First-principles data

[DD-RSH-CAM with spin-orbit coupling] Cu2BeSiSe4 (I-4): computed DD-RSH-CAM minimum direct gap minus fundamental gap = 0.04 eV
[DD-RSH-CAM] TiV₂O₇ (Pa3̄): computed DD-RSH-CAM minimum direct gap minus fundamental gap = 0.01 eV
[DD-RSH-CAM with spin-orbit coupling] Ba₃Sc₂O₆ (I4/mmm): computed DD-RSH-CAM minimum direct gap minus fundamental gap = 0.00 eV
[DD-RSH-CAM with spin-orbit coupling] BeSiAs₂ (P4̄2c): computed DD-RSH-CAM minimum direct gap minus fundamental gap = 0.00 eV